| Formula | Symmetry | System | Method | Remark | Result |
|---|---|---|---|---|---|
| orthorhombic NdNiAl₄ | Cmcm | neutral V_Nd defect, Nd-rich | r2SCAN | - | formation energy without structural relaxation 3.93 eV; ΔM_tot (excluding 4f moments) 0.0 Bohr magnetons |
| Pd5AgP | P4/mmm | (100) surface, ending in half a plane of Pd2Ag over Pd3P | r2SCAN | - | surface energy 1.49 J m⁻² |
| rhombohedral La₃Ir₂ | R-3 | neutral V_La defect, site 3a at 0 0 0, La-rich | r2SCAN | - | formation energy without structural relaxation 2.31 eV |
| monoclinic CrTeSe | P2₁/m | - | r2SCAN+rVV10 | - | E_exf per unit area 24.8 meV/Å²; per-atom exfoliation energy 98 meV/atom; rigid-layer exfoliation energy 33.5 meV/Å²; Fermi-level DOS of the isolated layer 0.39 per eV per atom; work function W of the 2D sheet 5.56 eV |
| cubic Li₂₃Sr₆(110) surface | Fm-3m | top layer a half-occupied layer of Li, then 2 Sr | r2SCAN | - | scalar surface stress ½ Tr f (positive if tensile) 0.2 N/m |
| monoclinic La₄Mg₇Ge₆(100) surface | C2/m | top layer La, then Mg | r2SCAN | - | workfunction 2.55 eV |
| SrTiO₃ | - | boron diffusing interstitially, tetragonal, 3+ charge state | RPA+ on r2SCAN's orbitals | this method missed its lab check | 3D migration barrier 1.87 eV |
| orthorhombic CH₃CsN₂O | P2₁2₁2₁ | neutral V_N defect, site 4a at 0.22 0.69 0.92, N-rich | r2SCAN+rVV10 | - | formation energy without structural relaxation 4.72 eV; change in net magnetisation 1 Bohr magnetons |
| tetragonal Tl₁₀Hg₃Cl₁₆ | I4/m | neutral V_Cl defect, site 4e at 0 0 0.1, Cl-rich | r2SCAN+rVV10 | - | formation energy without structural relaxation 2.80 eV; change in net magnetisation 1 Bohr magnetons |
| SrCrO4 | P21/c | (001) surface, ending in O over 2 O | r2SCAN | - | occupied surface-state energy referenced to the valence band top 0.23 eV; scalar surface stress ½ Tr f (positive if tensile) 1.0 N/m |
| Ba2YNbO6 | Fm-3m | (111) surface, ending in half a plane of Y over BaO3 | r2SCAN | - | perpendicular relaxation of the outermost yttrium atoms away from the slab's central plane -0.19 Å |
| hexagonal MoS₂ | P6₃/mmc | bromine diffusing interstitially, bulk 2H, 1+ charge state | HSE06 | The test that the top is a first-order saddle didn't settle | Em in the (0 0 1) plane 0.25 eV |
| CdₓPb₁₋ₓS (x = 0.625) | P6₃/mmc | random solid solution | r2SCAN+rVV10 | The cell didn't keep the structure that is given, since the atoms of one kind of site moved 0.66 Å together, its atoms lie 0.49 Å (rms) from their sites and it was strained by 34%, so its values are those of a distorted form | cell volume per atom 22.3 Å³/atom |
| BaLaAgS3 | Cmcm | (001) surface, ending in half a plane of BaAgS over S | r2SCAN+rVV10 | - | perpendicular relaxation of the outermost barium atoms away from the slab's central plane -0.64 Å; perpendicular relaxation of the outermost sulfur atoms away from the slab's central plane 0.08 Å; perpendicular relaxation of the outermost silver atoms away from the slab's central plane -0.13 Å |
| wurtzite ZnS | - | V_S defect | r2SCAN with HSE06 band edges | further charges may be stable | ZPL position for hole capture by a center of charge +1 1.96 eV; Franck-Condon shift dFC for capture of a hole by a center of charge +1 1.14 eV; mean phonon energy of the q → q + 1 hole-capture transition with q = +1 16 meV; lower bound on the electron–phonon coupling strength (Huang–Rhys S) for hole capture at defect charge +1 68.9; classical hole capture barrier (q = +1) 0.15 eV; emission maximum assuming radiative hole capture by a center of charge +1 0.83 eV |
| monoclinic Sr₅W₃O₁₄(001) surface | Cc | top layer Sr, then Sr and O | r2SCAN | - | surface energy 1.15 J m⁻² |